DFT results

When trinickel diselenide (space group R32) (same cell size and shape as Ni₃S₂) is calculated with RPBE+SOC, the electronic density of states near the Fermi level (within about 0.2 eV) is 0.338 states/eV per atom.
When a two-dimensional crystal of MnFeSSe (ΔL/L0 = +2.4% along the in-plane direction orthogonal to a shortest lattice vector, other dimensions clamped) is calculated with DFT (LDA) (remark: doubtful), the electronic density of states near the Fermi level (within about 0.2 eV) is 0.693 states/eV per atom, the spin polarisation near the Fermi level is -21.87 % and the largest on-site spin moment is 2.243 Bohr magnetons.
We ran PBE+rVV10L on CdSnSb₂ (space group P3m1) and found that its electronic density of states near the Fermi level (within about 0.2 eV) is 0.282 states/eV per atom.
We ran r2SCAN+rVV10 on PbSi₂CGe₂ (space group P3m1) (+1.6% biaxial strain in (0001), no Poisson relaxation) and found that its electronic density of states near the Fermi level (within about 0.2 eV) is 0.218 states/eV per atom, its E_strain is 5.147 meV/atom and its average in-plane stress (tensile positive) is 2.887 GPa.
When Au₂AgSn (space group P-6m2) is calculated with DFT (LDA), the electronic density of states near the Fermi level (within about 0.2 eV) is 0.308 states/eV per atom and the Fermi velocity averaged over the Fermi surface is 11.35 10⁵ m/s.
We ran rev-vdW-DF2 on Ru3Ir (space group Pmm2) (-0.75% biaxial strain in the (010) plane) and found that its electronic density of states near the Fermi level (within about 0.2 eV) is 0.800 states/eV per atom and its Fermi velocity averaged over the Fermi surface is 5.922 10⁵ m/s.
When ZrTaN₂ (space group P-6m2) is calculated with DFT-PBEsol, the electronic density of states near the Fermi level (within about 0.2 eV) is 0.464 states/eV per atom and the Fermi velocity averaged over the Fermi surface is 6.084 10⁵ m/s.
When AlTlNP (space group P3m1) is calculated with rev-vdW-DF2, the electronic density of states near the Fermi level (within about 0.2 eV) is 0.471 states/eV per atom and the Fermi velocity averaged over the Fermi surface is 5.102 10⁵ m/s.